Calculations on the (110) surface of TiTaNbIr (F-43m) (13.4 Å film) with DFT (LDA) yield a work function of 4.15 eV.